Computed values

We ran PBEsol on Cs2Li2PtO4 [C2/m, #12] and found that its heat of formation is -1.3 eV per atom. When TaVGa [Imma, #74] is calculated with N12, the heat of formation is -0.3 eV per atom. When ZrHfGe2Sb2 [P4mm, #99] is calculated with HSE06, the heat of formation is -0.6 eV per atom. When RePt3 [I4/mmm, #139] is calculated with PBEsol, the heat of formation is -0.1 eV per atom. We ran PBEsol on MgScCuZn [F-43m, #216] and found that its heat of formation is -0.3 eV per atom. When LuNbO4 [Cmc21] is calculated with r2SCAN+D3(BJ)-ATM (remark: doubtful: it includes the strain energy of another functional's geometry), the heat of formation is -3.3 eV per atom. When Cs2Ta2TeSSe4 [P1, #1] is calculated with HSE06, the heat of formation is -1.1 eV per atom. When RbKAlF5 [Pmmm, #47] is calculated with TM, the heat of formation is -3.3 eV per atom. We ran PET-MAD-S 1.6 (machine-learned potential) on Rb2NbSeBr3Cl2 [Fmm2, #42] and found that its heat of formation is -1.7 eV per atom. When Mg2SeTe [R3m, #160] is calculated with r2SCAN, the heat of formation is -1.2 eV per atom. We ran LDA on MgZnSe2 [P-4m2] and found that its heat of formation is -0.9 eV per atom. We ran HSE06 on Ni4HgSb [C2/m, #12] and found that its heat of formation is 0.0 eV per atom. We ran r2SCAN on Ti4Co2Al5Ga [I4/mmm, #139] and found that its heat of formation is -0.5 eV per atom. We ran r2SCAN+rVV10 on In5P4Sb [R3m] and found that its heat of formation is -0.3 eV per atom. When Ag4InGaO8 [I-4, #82] is calculated with LDA (remark: doubtful: it includes the strain energy of another functional's geometry), the heat of formation is -0.8 eV per atom. When Pb6CdSTe6 [R3m, #160] is calculated with optB88-vdW (remark: doubtful: it includes the strain energy of another functional's geometry), the heat of formation is -0.4 eV per atom. When WAu6Sn [P4/mmm, #123] is calculated with LAK (remark: doubtful: it includes the strain energy of another functional's geometry), the heat of formation is 0.5 eV per atom. We ran MACE-MPA-0+D3(BJ) (machine-learned potential) on CdHgSeS [Cc, #9] and found that its heat of formation is -0.4 eV per atom. We ran r2SCAN-L on NbMoSSe3 [P3m1] (remark: doubtful: it includes the strain energy of another functional's geometry) and found that its heat of formation is -0.9 eV per atom. When CaNiGe [P4/nmm, #129] is calculated with r2SCAN, the heat of formation is -0.6 eV per atom. We ran r2SCAN+D3(BJ) on MgSc2SnN4 [I-42m, #121] and found that its heat of formation is -1.2 eV per atom. When Na3CuAgAuC6 [Cm, #8] is calculated with HSE06, the heat of formation is 0.3 eV per atom. We ran PBEsol on MgAsPN4 [Cc] and found that its heat of formation is -0.3 eV per atom. When LiBaSb [P4/nmm] is calculated with r2SCAN+D3(BJ) (remark: doubtful: it includes the strain energy of another functional's geometry), the heat of formation is -1.1 eV per atom.